Simulation summary

When NaSbTe2 [R-3m] (carriers: electrons) is calculated with full matrix elements in PBEsol, on HSE06's bands, the electron mobility from full matrix elements is 410 cm²/(V s).
When 1T-platinum disulfide [P-3m1] (carriers: electrons) is calculated with full matrix elements in PBEsol, on HSE06's bands, the electron mobility from full matrix elements is 360 cm²/(V s).
When indium monosulfide [R3m] (carriers: electrons) is calculated with full matrix elements in PBEsol, on HSE06's bands, the electron mobility from full matrix elements is 770 cm²/(V s).
We ran full matrix elements in PBEsol, on HSE06's bands on bismuth oxysulfide [Pnnm] and found that its electron mobility from full matrix elements is 220 cm²/(V s) and its hole mobility from full matrix elements is 18 cm²/(V s).